Computed values

RPBE run on Fe (space group Im-3m), Cr on Fe's site at the 1/2⟨111⟩ screw dislocation, Burgers vector 1/2⟨111⟩, line along ⟨111⟩, one defect per 7.4 Å of line finished: distance from Cr to its nearest atom (at the core) = 2.46 Å, Löwdin charge of Cr (at the core) = 0.21 e, distance of its best site from the core's centre = 9.3 Å, excess Voronoi volume of its best site in the clean core = -0.3 %
LAK on r2SCAN geometries run on amorphous Ga2O3, O atom (bonded to 3 Ga; 3.28 Å from the defect) at interstitial H (charge -1; as a hydroxyl; nearest metals Ga at 2.4 Å, Ga at 2.6 Å, Ga at 2.7 Å, Ga at 2.8 Å and Ga at 2.9 Å) (remark: such values missed their lab check; a learned potential made the glass; metals trap two of the electrons, and in HSE06 such forms are almost never as stable as charge +1; includes a lasting rearrangement of the glass) finished: quadrupole coupling C_Q of ¹⁷O = 3.93 MHz
r2SCAN+rVV10 run on LiF bulk phase (space group Fm-3m), etch reaction LiF(s) + NH3(g) → LiF(NH3)(g) finished: overall reaction energy per atom removed = 2.17 eV
PBEsol + non-self-consistent spin-orbit coupling on rescaled r2SCAN geometries run on IrAl (space group #221), free-standing 0.83 nm diameter [100] nanowire, 12 atoms per unit cell, composition Al6Ir6 finished: density of states at the Fermi level = 0.506 states/(eV atom)
r2SCAN ΔSCF on r2SCAN+rVV10 geometries run on bare TiN(100), surface Ti atom (bonded to 5 N, and to Cl of the adsorbate; level with the adsorbate-free surface's top heavy atom; one of 2 alike) beside the adsorbed product of the step MoO2Cl2 → MoO2Cl* + Cl*, coverage 0.86 per nm² (remark: its lab check passed, but had no case like this; its calibration, in a metal, may not carry over; the product may have lower forms) finished: core-level Ti 2p3/2 binding energy (from the Fermi level, calibrated to one measured line) = 455.01 eV
r2SCAN-D4//PBE0-D3(BJ) run on gaseous RuF5, 10 Pa in 100 Pa of N2 (remark: not checked against measurements; a ground state's spin is unsure) finished: log10 of the equilibrium fraction of formula units that are monomers (100 °C) = -6.3, log10 of the equilibrium fraction of formula units that are monomers (200 °C) = -3.3, log10 of the equilibrium fraction of formula units that are monomers (300 °C) = -1.4, log10 of the equilibrium fraction of formula units that are monomers (400 °C) = -0.2
HSE06 on r2SCAN+rVV10 geometries run on 180° domain wall of (100) orientation in ZrO2 in its polar orthorhombic Pca2_1 structure, with the tetragonal pattern reversed and the polar layers in register, strained across the polar axis by 0% along a and -1.5% along b (remark: not checked against measurements) finished: computed band gap (of a single domain, on the supercell's k-mesh) = 5.5 eV, computed band gap (with the walls, on the supercell's k-mesh) = 5.3 eV, valence band edge relative to a single domain's = 0.12 eV, conduction band edge relative to a single domain's = -0.07 eV
harmonic transition-state theory on r2SCAN+rVV10//rev-vdW-DF2 run on elementary step CH3NC(CH3)(O)NCH3* + * → CH3NC(CH3)O* + CH3N* on Ru(0001) (remark: the same calculation in rev-vdW-DF2 missed its lab check on barriers) finished: log10 of the forward rate constant in s⁻¹ (200 °C) = 10.8, log10 of the forward rate constant in s⁻¹ (300 °C) = 11.3, log10 of the forward rate constant in s⁻¹ (400 °C) = 11.6, log10 of the backward rate constant in s⁻¹ (300 °C, per site at unit coverages) = -5.1
PBE0-D3(BJ) run on gas-phase reaction Y(NMe2)3 + H2O → Y(NMe2)2(OH) + HNMe2 (remark: not checked against measurements) finished: reaction enthalpy at 298 K = -72.0 kJ/mol, reaction entropy at 298 K and 1 bar = 28 J/(mol K)
scalar-relativistic MP2 run on an isolated pair of neutral Mo and Lu atoms, lowest electronic state found, head-on collision, by centre-of-mass energy (remark: not checked against measurements; far from CCSD(T), as second order isn't enough) finished: distance of closest approach (at 10 eV) = 1.550 Å, distance of closest approach (at 30 eV) = 1.372 Å
r2SCAN molecular dynamics run on Mo(110), with half a layer of O in threefold hollows (2×1), one impact of a neutral 25 eV Ar atom, incident along the normal, on a line that passes 0.72 Å from O 1.1 Å above the top and 0.97 Å from Mo 0.1 Å below the top, slab at 0 K (remark: not checked against measurements; one trajectory, not a mean) finished: kinetic energy of the reflected Ar = 4.54 eV, share of its energy that the reflected Ar keeps = 18.2 %, exit angle of the reflected Ar (from the normal) = 31 degrees, scattering angle of the reflected Ar (from its incident direction) = 149 degrees
r²SCAN run on an O vacancy near the interface of monoclinic HfO2(001) on amorphous SiO2, 5.9 Å into the monoclinic HfO2 from interface 1, total charge 0, reaction: among the atoms of the O vacancy + H2, a step that breaks Hf-H, Hf-H and Hf-H and forms Hf-H and Hf-H (remark: one path at one site in one model; not checked against measurements) finished: reaction energy (final less initial state) = 0.11 eV
ωB97M-V//ωB97X-D3(BJ) run on the gas-phase dissociative electron attachment e⁻ + ReCl2 → ReCl + Cl⁻ (remark: not checked against measurements; a ground state's spin is unsure) finished: thermochemical threshold energy at 0 K = 0.67 eV
rev-vdW-DF2 run on bare monoclinic HfO2(-111), ordered monolayer of the sulfonic acid C12H26O3S (R-SO3H → RSO3* + H*, R = dodecyl, H* on a surface anion), 4.58 molecules per nm², 2 per cell (remark: not checked against measurements) finished: reaction energy per molecule (from the uncoated surface and the gas, negative if favourable) = -3.19 eV, reaction energy per area (from the uncoated surface and the gas, negative if favourable) = -14.6 eV/nm²
LDA on r2SCAN+rVV10 geometries run on shorted FeCAP made of (001)-oriented Pca21 Hf0.5Zr0.5O2 and Mo(110) electrodes, 8 cation planes thick, ordered alloy, bcc Mo strained to fit the film, abrupt single-domain model, polarization counted from cubic fluorite, with 1/2 O removed and 1/2 N added for each outermost cation at its top interface, polarized toward the top interface (remark: the same calculation in HSE06 missed its lab check) finished: electron barrier (interface that the polarization points away from) = 1.33 eV, electron barrier (interface that the polarization points toward) = 1.09 eV, hole barrier (interface that the polarization points away from) = 2.68 eV, hole barrier (interface that the polarization points toward) = 2.92 eV
ωB97M-V/SMD//B3LYP-D4 run on breaking of the germanium–silicon bond of Ge(OSiH3)2(SiH3)-SiH3, a cluster mimicking SiGe covered by its native oxide, by the OH⁻ ion in water, microsolvated by 3 extra waters, 1 mol/L etchant, associative route (remark: this method missed its lab check; rough, as its top isn't a saddle; ωB97M-V's barriers for Ge and SiGe are far above those from measured etch rates) finished: Gibbs energy barrier at 25 °C (largest rise from the reactants or any minimum reached first) = 74.1 kJ/mol, log10 of the Eyring rate per bond in s⁻¹ (25 °C, 1 mol/L of etchant) = -0.2, log10 of the second-order Eyring rate constant per bond in L mol⁻¹ s⁻¹ (25 °C, dilute limit) = 0.7
r2SCAN+rVV10 run on antipolar orthorhombic (Pbca) Hf0.5Zr0.5O2 with Ge on 6.25% of the cation sites, clamped to the polar phase's (001) plane at -2% biaxial strain, in its own lowest orientation, one quasi-random Hf15Zr15Ge2O64 cell finished: mean Bader charge of Ge = 2.51 e, mean Bader charge of Hf = 2.73 e, mean Bader charge of Zr = 2.69 e, mean Bader charge of O = -1.35 e
r²SCAN run on niobium disilicide (NbSi2) (space group #180), vacant Nb site (VNb) (remark: this method missed its lab check on diffusion in compounds; a lower path may exist) finished: migration barrier (in the basal plane) = 4.73 eV, activation energy of diffusion, formation plus migration (in the basal plane, stoichiometric crystal at 300 °C) = 7.14 eV, migration barrier (along c) = 4.73 eV, activation energy of diffusion, formation plus migration (along c, stoichiometric crystal at 300 °C) = 7.14 eV
r2SCAN with spin–orbit coupling + Boltzmann transport with a constant relaxation time run on Li2PdGa (space group F-43m), r2SCAN structure (remark: the same calculation in r2SCAN missed its lab check on Hall coefficients for a constant mean free path; the mean Hall coefficient's sign depends on the scattering that is assumed) finished: ordinary weak-field Hall coefficient at 295 K (negative if electron-like) = 0.546 ×10⁻¹⁰ m³/C
r2SCAN+rVV10 run on methylated amorphous SiO2 (a model of SiOCH), with 2.8 Si-CH3 and 1.4 OH per nm², reaction O-H* + CoCp(CO)2 → O-Co(CO)2* + CpH (CoCp(CO)2 = dicarbonyl(cyclopentadienyl)cobalt) at a full inhibitor layer of bis(dimethylamino)dimethylsilane (bound by SiMe2(NMe2)2 + H* → SiC4H12N* + C2H7N; 0.7 per nm²), 1.45 nm² cell (remark: one patch of a glass that a learned potential made; the slab may have a lower form) finished: reacting H-C distance at the transition state = 1.36 Å, reacting Co-O distance at the transition state = 1.90 Å, reacting O-H distance at the transition state = 1.27 Å, reacting Co-C distance at the transition state (shortest of 5) = 2.24 Å, reacting Co-C distance at the transition state (longest of 5) = 3.52 Å
r2SCAN on PBEsol geometries run on titanium (Ti) (space group #194), randomly placed Al atoms on Ti sites, 3.1 defects per 100 lattice sites finished: rough share of the projected density of states at the Fermi level (on Ti) = 100 %, rough share of the projected density of states at the Fermi level (on Al) = 0.0 %
GGA-PBEsol run on otherwise H-terminated Si(111), band of the antisymmetric Si-Cl stretch of Cl bonded to Si (one mode per cell) at the reacting site after the step SiH2Cl2(g) → SiHCl2* + H* (at two neighbouring top atoms (bare Si and bare Si)), simulation cell of 1.2 nm² (remark: not checked against measurements; the product may have lower forms; rough, from few k-points) finished: infrared intensity (per cell, summed over both in-plane directions) = 130 km/mol
r2SCAN + T-matrix and Boltzmann transport run on zinc-blende AlAs (space group F-43m), Cl on As's site, charge +2, no free-carrier scattering (remark: this method missed its lab check on dopants that give free carriers; the defect's scattering is probably a little low; rough, as an atom is too loosely held to be harmonic) finished: lattice thermal conductivity at 300 K (1e17 defects/cm³) = 99.6 W/(m K), lattice thermal conductivity at 300 K (1e18 defects/cm³) = 94.0 W/(m K), lattice thermal conductivity at 300 K (1e19 defects/cm³) = 70.0 W/(m K), lattice thermal conductivity at 300 K (1e20 defects/cm³) = 25.5 W/(m K), lattice thermal conductivity at 300 K (1e21 defects/cm³) = 4.47 W/(m K)
LC-ωPBE-D3(BJ)/SMD//B3LYP-D4 with no outer waters run on [Fe(H2O)6]³⁺ + C2H8N2 ⇌ [Fe(C2H9N2)(OH)(H2O)4]³⁺ + H2O in water, ligand, in any protonation state: ethylenediamine (remark: the same calculation in ωB97M-V/SMD missed its lab check; the method's mean absolute error on like measurements is 8.8 log units) finished: log10 of the binding constant at 25 °C = 21.5
B2GP-PLYP-D3(BJ)//ωB97X-D3(BJ) run on reaction SiCl3(SH)(g) + e⁻ → SiCl3(g) + SH⁻(g) (remark: not checked against measurements) finished: thermochemical threshold energy at 0 K = 1.57 eV
r2SCAN+rVV10 run on Ge(100)-(2×1), with one H on each dimer atom, etch step (*Ge)2(*GeH)GeH + NH3(g) → (*Ge)(*GeH)GeH(NH2) + *GeH (NH3 breaking the Ge-Ge back bond), 1.28 nm² cell (remark: its k-points omit Γ, so the gap may be too wide) finished: highest occupied level of the slab (before the step, relative to vacuum) = -4.93 eV, lowest unoccupied level of the slab (before the step, relative to vacuum) = -3.54 eV
r2SCAN+rVV10//rev-vdW-DF2 run on the reaction Mo(NH)Cl3* + H* → Mo(NH)Cl2* + HCl* on Mo/N-terminated β-Mo2N(001) (remark: this method puts whole depositions too far uphill; the program warned about an electronic state) finished: reaction energy (each species adsorbed separately) = 2.24 eV
ωB97M-V//PBE0-D3(BJ) run on gas-phase reaction SiH3(vinyl) → SiH2 + C2H4 (remark: not checked against measurements) finished: reaction enthalpy at 298 K = 224.1 kJ/mol, Gibbs energy of reaction at 298 K and 1 bar = 182 kJ/mol, Gibbs energy of reaction at 500 K and 1 bar = 154 kJ/mol, Gibbs energy of reaction at 700 K and 1 bar = 126 kJ/mol
r²SCAN run on In-Ga-Zn oxide (amorphous, 1:1:2 metal atomic ratio), Ga atom (bonded to 4 O; 3.36 Å from the defect) at an O vacancy (charge +2; the missing O was bonded to 2 In and 2 Zn; nearest metals Zn at 2.0 Å, In at 2.4 Å, In at 2.4 Å, Zn at 3.0 Å and Ga at 3.4 Å) (remark: such values missed their lab check; a learned potential made the glass; includes a lasting rearrangement of the glass) finished: quadrupole coupling C_Q of ⁷¹Ga = -19.6 MHz, field-gradient asymmetry η = 0.47
r2SCAN ΔSCF on HSE06 geometries run on amorphous InGaZn4O7 with an amorphous Al2O3 overlayer, mean line of the regular O atoms inside the amorphous Al2O3 in a stack (remark: one small model of the interface; includes this model's interface dipole) finished: core-level O 1s binding-energy shift (relative to the mean line inside the amorphous InGaZn4O7) = 0.55 eV
PBEsol ΔSCF on r2SCAN+rVV10 geometries run on bare a-InGaZnO4, Si atom (bonded to 2 H and N, and to O of the surface) of intact adsorbed SiH3(NiPr2), areal coverage of 0.86 per square nanometer (remark: its lab check passed, but had no case like this; one small patch, and a learned potential made the glass; partly dissociated, with a bond stretched by over 18%; at best metastable, as a reacted form is lower; a bond of the surface opens) finished: core-level Si 2p3/2 binding energy (from the vacuum level of the adsorbate-free surface, calibrated to one measured line) = 107.11 eV
HSE run on V_O near the a-HfO2/a-InGaZnO4 interface, 6.7 Å into the amorphous InGaZnO4 from interface 2, total charge +1, reaction: H in the O vacancy → the vacancy + H on a nearby anion (remark: one path at one site in one model; not checked against measurements) finished: forward barrier = 1.54 eV, reverse barrier = 0.91 eV, reaction energy (final less initial state) = 0.63 eV